Calculated properties

RbBrCl<sub>2</sub> in R-3m, neutral missing Cl atom, 48-atom simulation cell
functional: WC
net spin moment of the cell: 1 μB
largest spin moment on one atom: 0.558 μB

Ca<sub>3</sub>UO<sub>6</sub> in R-3, neutral H in an interstitial position, 40-atom simulation cell
functional: PBEsol+U+D4
net spin moment of the cell: 1 μB
largest spin moment on one atom: 0.854 μB

cubic Na<sub>3</sub>PSe<sub>4</sub> in I-43m, Sb incorporated on the Se sublattice, 1 out of 16
functional: TASK
net spin moment of the cell: 1 μB
largest spin moment on one atom: 0.329 μB

CaSnAs<sub>2</sub>O<sub>8</sub> in C2/m, neutral missing As atom, 48-atom simulation cell
functional: DFT-r2SCAN
net spin moment of the cell: 1 μB
largest spin moment on one atom: 0.340 μB

β-GaSe in P6<sub>3</sub>/mmc, Rh incorporated on the Se sublattice, 1 out of 16
functional: r²SCAN+rVV10
remark: doubtful: the moment doesn't fit the electron count, so bands are partly filled on this k-mesh
net spin moment of the cell: 0.556 μB
largest spin moment on one atom: 0.039 μB

RbNbAsO<sub>5</sub>Cl in P4/nmm, neutral missing O atom (1-fold site), 36-atom simulation cell
functional: DFT-PBEsol
net spin moment of the cell: 2 μB
largest spin moment on one atom: 0.977 μB

MgNi<sub>4</sub>O<sub>8</sub> in R-3m, N incorporated on the O sublattice (3-fold site), doped with 3.12% nitrogen
functional: vdW-DF-cx
net spin moment of the cell: 6.939 μB
largest spin moment on one atom: 1.356 μB

zinc-blende ZnS in F-43m, Re incorporated on the Zn sublattice, doped with 25% rhenium
functional: PBEsol+U
remark: doubtful: the moment doesn't fit the electron count, so bands are partly filled on this k-mesh
net spin moment of the cell: 0.760 μB
largest spin moment on one atom: 0.340 μB

cubic Ba2NbIrO6 in Fm-3m, K incorporated on the Ba sublattice (KBa), 1 in 8
functional: mBJ
remark: doubtful
net spin moment of the cell: 0.291 μB
largest spin moment on one atom: 0.052 μB

orthorhombic BeSiN<sub>2</sub>, Co incorporated on the Be sublattice, 1 out of 8
functional: DFT-r2SCAN
net spin moment of the cell: 3 μB
largest spin moment on one atom: 2.342 μB

YSc<sub>2</sub>Al<sub>3</sub>N<sub>6</sub> in P-3m1, Cd incorporated on the Sc sublattice, 1 out of 8
functional: DFT-PBEsol
remark: doubtful
net spin moment of the cell: 0.356 μB
largest spin moment on one atom: 0.049 μB

Na<sub>2</sub>TlSbI<sub>6</sub> in R3, Pb incorporated on the Na sublattice (site 1 of 2), 1 out of 8
functional: DFT-PBEsol
remark: doubtful: the moment doesn't fit the electron count, so bands are partly filled on this k-mesh
net spin moment of the cell: 0.631 μB
largest spin moment on one atom: 0.071 μB

Cr<sub>2</sub>S<sub>3</sub>Se in P3m1, neutral missing Se atom, 24-atom simulation cell
functional: LAK
remark: doubtful: the cells may be in different spin or electronic states, so their differences needn't come from the stated change
net spin moment of the cell: 6 μB

monoclinic CaMnCl6 in C2, neutral Cl-site vacancy (VCl) (site 2 of 3), 32-atom cell
functional: DFT-r2SCAN
net spin moment of the cell: 13 μB
largest spin moment on one atom: 3.663 μB

thortveitite-type Sc2Ge2O7 in C2/m, Sn substituting for Sc, 1 in 6
functional: DFT-PBEsol
net spin moment of the cell: 0.926 μB
largest spin moment on one atom: 0.206 μB

Cs<sub>2</sub>AgCuO<sub>4</sub> in Amm2, neutral missing Cu atom, 32-atom simulation cell
functional: MS-PBEl
net spin moment of the cell: 3 μB
largest spin moment on one atom: 0.630 μB

Li<sub>2</sub>MgSi in F-43m, neutral missing Mg atom, 64-atom simulation cell
functional: DFT-HSE06
remark: doubtful
net spin moment of the cell: 2 μB

Sc<sub>4</sub>C<sub>3</sub> in I-43d, Mn incorporated on the Sc sublattice, 1 out of 16
functional: PBEsol+SOC
net spin moment of the cell: 3.998 μB
largest spin moment on one atom: 2.858 μB
largest orbital moment on one atom, in size: 0.021 μB

Ni<sub>2</sub>VPO<sub>7</sub> in Cm, Pd incorporated on the Ni sublattice, 1 out of 6
functional: DFT-r2SCAN
remark: doubtful: a missing or small moment may come from starting with too little spin, or none
net spin moment of the cell: 10 μB

β-Ga2Se3 in Cc, Hg substituting for Ga (site 2 of 2), 1 in 20
functional: DFT-PBEsol
remark: doubtful
net spin moment of the cell: 0.240 μB
largest spin moment on one atom: 0.055 μB

Ti<sub>3</sub>CrTe<sub>8</sub> in R-3m, neutral O in an interstitial position, 24-atom simulation cell
functional: DFT-HSE06
net spin moment of the cell: 5.697 μB
largest spin moment on one atom: 3.324 μB

CsNiBr3 in P63/mmc, neutral Br vacancy, 30-atom cell
functional: DFT-r2SCAN
net spin moment of the cell: 11 μB
largest spin moment on one atom: 1.551 μB

ZnAl<sub>4</sub>GeN<sub>6</sub> in Cm, C incorporated on the N sublattice (site 4 of 4), 1 out of 18
functional: EV93
net spin moment of the cell: 0.997 μB
largest spin moment on one atom: 0.289 μB

Zn<sub>2</sub>TiO<sub>4</sub> in Fd-3m, neutral antisite Ti on the Zn sublattice, 28-atom simulation cell
functional: DFT-r2SCAN
net spin moment of the cell: 2 μB
largest spin moment on one atom: 1.001 μB

Ti2HgCl4 in P-1, Se substituting for Cl (site 2 of 2), 1 in 16
functional: N12
remark: doubtful: a missing or small moment may come from starting with too little spin, or none
net spin moment of the cell: 0.057 μB
largest spin moment on one atom: 0.038 μB

kesterite Cu2ZnGeS4, Ni_Cu center (site 2 of 2), 12.5% Ni
functional: DFT-r2SCAN
net spin moment of the cell: 1 μB
largest spin moment on one atom: 0.844 μB

ScAlTa<sub>2</sub>O<sub>8</sub> in P2/m, neutral missing O atom (next to 2 Sc and 1 Ta), 24-atom simulation cell
functional: DFT-r2SCAN
remark: doubtful
net spin moment of the cell: 0.500 μB
largest spin moment on one atom: 0.193 μB

Tl<sub>2</sub>ZrBr<sub>6</sub> in R-3, Cd incorporated on the Tl sublattice, 1 out of 8
functional: DFT (LDA)
net spin moment of the cell: 0.993 μB
largest spin moment on one atom: 0.424 μB

cubic perovskite CsMnCl<sub>3</sub>, Sr incorporated on the Mn sublattice, 1 out of 8
functional: r²SCAN+rVV10
net spin moment of the cell: 5 μB
largest spin moment on one atom: 4.533 μB

antifluorite Li<sub>6</sub>CoO<sub>4</sub>, N incorporated on the O sublattice, 1 out of 16
functional: r²SCAN+rVV10
net spin moment of the cell: 13 μB
largest spin moment on one atom: 2.655 μB

MgCdTe<sub>2</sub> in R3m, Bi incorporated on the Mg sublattice (site 1 of 2), 1 out of 8
functional: optPBE-vdW
net spin moment of the cell: 0.977 μB
largest spin moment on one atom: 0.328 μB

SrCrF<sub>4</sub> in I4/mcm, neutral native Sr interstitial, 24-atom simulation cell
functional: AM05+U
net spin moment of the cell: 18 μB
largest spin moment on one atom: 4.503 μB